Cl substituting for Cu at the (211) twin boundary in θ-CuAl2 (1.36 solute atoms per nm²) was studied in RPBE (remark: not checked against measurements; may include another fault beside the boundary), where its segregation energy at the most favorable site relative to the corresponding bulk CuAl2 site, negative if segregating equals -0.96 eV.